* hydroxylated monoclinic ZrO2(-111), with 4.5 bridging OH per nm², carrying the product of Mo(PhEt)2 → Mo(PhEt)* + PhEt, H2 adsorbed, 1.33 nm² cell: r2SCAN+rVV10 (remark: the precursor's own reaction is doubtful) shortest adsorbate–surface H–Zr distance (H of the adsorbate, Zr of the surface) 2.56 angstrom, net Bader charge of the adsorbed molecule 0.01 e